Measurements on Ru (hcp, P63/mmc) find a work function of 4.71 eV (298 K). RPBE on rescaled PBEsol geometries predicts that the (20-23) surface of Ru (P63/mmc) (unreconstructed, terrace ending in a close pair of planes, vicinal to (10-11), lowest-energy edge termination in PBEsol, whose least coordinated atom is Ru with 7 neighbours) (remark: not checked against measurements) has a work function of 4.54 eV.
Experimentally, Ir (phase not stated) has a work function of 5.4 eV (Richardson work function, thermionic emission). RPBE on rescaled PBEsol geometries gives the (221) surface of Ir (Fm-3m) (unreconstructed, vicinal to (111)) (remark: not checked against measurements) a work function of 5.03 eV.
DFT-r2SCAN gives cleavage along a (111) plane decorated with O interstitials in Cu (Fm-3m) (O coverage 4.52 atoms nm⁻² or 1 per 4 primitive 1×1 cells, no net cell charge, cleavage through a 2.06 Å interlayer gap, O on the relaxed free surface after separation) a work function (of the face with O) of 5.72 eV.